Calculated properties

cesium hexafluororhenate(IV) (#164), +1.5% biaxial strain in the (0001) plane; DFT-LDA; magnetic moment per atom: 0.33 μ_B/atom
Co2Ag2Ir3 (#8), -0.8% biaxial strain in the (001) plane; HSE06 hybrid DFT (remark: doubtful: it relaxed to a cell whose proportions differ from the given one's by over 8%); cell volume per atom: 14.7 A^3/atom
Ba2IrPtSe6 (Fm-3m); DFT (PBEsol); density of states within about 0.2 eV of the Fermi energy: 1.082 states/eV per atom
La3Cu (#123); PET-OMat-S (machine-learned potential) (remark: without LO-TO splitting); top zone-centre optical mode: 101 cm-1
C2H12Ga2N2 (P21/c), at 8 GPa; DSH; calculated minimum direct band gap: 6.869 eV
AlIn3Ge4O14 (#166); r2SCAN meta-GGA; m_h* (harmonic average over directions): 2.117 m0
Sc6Bi2SbTe3 (#12), -1.5% biaxial strain in the (001) plane; r2SCAN meta-GGA; unit-cell parameter a: 7.171 Å; lattice parameter b: 12.38 Å; c lattice constant: 7.345 Å; density: 6.419 g/cm3; mean NN distance: 2.914 Å; minimum first-shell coordination distance d_min of Bi: 2.947 Å
Al3PAs2 (#71); GFN1-xTB (tight binding); cell volume per atom: 16.7 A^3/atom
1T-platinum(IV) selenide (#164), +1.12% shear strain between [1-100] and [11-20]; r²SCAN+D3(BJ); density of states within about 0.2 eV of the Fermi energy: 0.159 states/eV per atom; ⟨v_F⟩: 3.388 10⁵ m/s; elastic strain energy: 0.516 meV atom⁻¹; shear stress: 0.705 GPa
In4GaB2P7 (#44), +1% biaxial strain in the (010) plane; HSE06 hybrid DFT; calculated minimum direct band gap: 1.037 eV; median optical transition energy: 4.990 eV
Al5As4Sb (#82); DD-r²SCANH; calculated minimum direct band gap: 2.530 eV
magnesium germanium diphosphide (#115); GW (G0W0@r²SCAN); calculated band gap: 1.22 eV; vs observed: MgGeP2 (sphalerite, F-43m): band gap 2.0 eV